HSE06 hybrid DFT predicts that Ti2NbSe3Te3 in P3m1 (on the lattice of Hf2NbSe3Te3) has an electronic DOS in a window of about ±0.2 eV centered on the Fermi energy of 0.400 states/eV per atom.